Computed values

| compound | symmetry | system | theory | remark | result |
|---|---|---|---|---|---|
| Sc2ZrO | Cmmm | (100) surface plane, 7.2 Å thick film | GGA-PBEsol | - | density of states within about 0.2 eV of the Fermi energy 1.125 states/eV per atom |
| Zn2HfO4 | Pbam | (010) surface plane, 9.6 Å thick film | r²SCAN | - | electron affinity (EA) 2.76 eV |
| TiTa2Ru6Al3 | P-3m1 | W-on-Ta substitution, 25% W-doped | vdW-DF3-opt2 | - | density of states within about 0.4 eV of the Fermi energy 0.351 states/eV per atom |
| Rh2PdCu9 | P4/mmm | Ni-on-Cu substitution (site 3 of 4), site fraction 1/36 | HSEsol | - | density of states within about 0.4 eV of the Fermi energy 0.441 states/eV per atom |
| Cu3Al5 | C2/m | (100) surface plane, 9.2 Å thick film | MS-PBEl | doubtful: it includes the strain energy of another functional's geometry | surface energy 1.09 J/m² |
| RuPtNi2 | P4/mmm | (110) surface plane, 5.6 Å thick film | WC | - | work function φ 4.90 eV |
| PtSTe | P21/m | neutral antisite S on the Pt sublattice, 24-atom host supercell | GGA-PBEsol | - | density of states within about 0.4 eV of the Fermi energy 0.306 states/eV per atom |
| Ta9Nb2 | C2/m | (100) surface plane, 7.7 Å thick film | HSE12 | - | work function φ 3.87 eV |
| La2Pd3AuSb4 | C222 | Pb-on-Sb substitution (site 2 of 3), site fraction 1/12 | r²SCAN+SOC | - | density of states within about 0.4 eV of the Fermi energy 0.370 states/eV per atom |
| Cu2InSn | Pmmn | (100) surface plane, 4.1 Å thick film | HISS+SOC | doubtful | density of states within about 0.2 eV of the Fermi energy 0.516 states/eV per atom |
| ScHfPd6 | P4/mmm | Cu substituting for Pd (next to 8 Pd and 4 Sc), 1 in 24 | r²SCAN | doubtful | energy of substitution 0.62 eV |
| Ba2HgO2Br2 | C2/m | - | HSE | - | a-axis lattice constant 12.19 Å; lattice parameter b 4.296 Å; c 8.414 Å |
| WSe3 | Cmcm | - | r²SCAN+rVV10 | doubtful: two programs disagree under rVV10 | lattice parameter b 16.65 Å |
| CdAl4SbAs3Se | Pm | - | GGA-PBEsol | - | D_calc 4.284 g/cm^3; average nearest-neighbor distance 2.483 Å; a-axis lattice constant 7.139 Å; lattice parameter b 4.136 Å; c 17.12 Å; β angle of the conventional unit cell 97.87 degrees |
| strontium orthogermanate | P21/c | - | MACE-MPA-0 (machine-learned potential) | - | ΔHf -2.67 eV/atom |
| Ga4NP3 | R3m | Sb-on-P substitution (site 2 of 3), site fraction 1/12 | vdW-DF-C09 | - | theoretical E_LUMO − E_HOMO 0.000 eV |
| Mg2AgInS4 | I-42m | Bi substituting for S, 5% Bi | GGA-PBEsol | doubtful | theoretical largest eigenvalue gap in the neighborhood of the Fermi level 0.429 eV |
| Mg6TiO8 | Fm-3m | Ga substituting for Mg, 16.7% Ga | DFT-LDA | doubtful: the moment doesn't fit the electron count, so bands are partly filled on this k-mesh | net spin magnetization integrated over the cell 0.664 μB; largest atomic spin magnetic moment 0.661 μB |
| MgZrNi2 | Amm2 | (010) surface plane, 6.7 Å thick film | r²SCAN+rVV10 | - | surface energy 1.91 J/m² |
| TaWCN | P-6m2 | - | r²SCAN | - | a-axis lattice constant 2.932 Å; c 11.48 Å; D_calc 15.19 g/cm^3; average nearest-neighbor distance 2.189 Å; minimum nearest-neighbour distance 2.160 Å |
| Ag2CdGeS4 | I-42m | - | PET-MAD-S 1.6 (machine-learned potential) | - | atomic volume 23.0 Å3/atom |
| TiMo8 | I4/mmm | neutral antisite Ti on the Mo sublattice (next to 6 Mo and 2 Ti), 27-atom host supercell | HSE | - | density of states within about 0.4 eV of the Fermi energy 0.457 states/eV per atom |
| Sn4Hg2SeS2Te3 | Pm | - | GGA-PBEsol | - | median ħω of optical transitions 1.800 eV; formation energy referenced to the Pm phases of Sn4Hg2S3Te3 and Sn4Hg2Se3Te3 3.498 meV per atom |
| KDP-type H6AsNO4 | - | S-on-N substitution, site fraction 1/4 | AM05 | - | net spin magnetization integrated over the cell 1 μB |